Calculated properties

1. Ba$_{3}$O$_{2}$Se (space group P$\bar{3}$m1, #164), keeping the Ba$_{3}$O$_{2}$S lattice: HSE06 computed lowest direct band-gap energy E$_{dir}$ 2.715 eV